| compound | space group | functional | root-mean-square displacement of La along one axis at 298 K [Å] | root-mean-square displacement of Mn along one axis at 298 K [Å] | root-mean-square displacement of Al along one axis at 298 K [Å] | root-mean-square displacement of Se along one axis at 298 K [Å] |
|---|---|---|---|---|---|---|
| lanthanum manganese aluminum selenide La3MnAlSe7 | P63 | r2SCAN+rVV10 | 0.099 | 0.108 | 0.098 | 0.097 |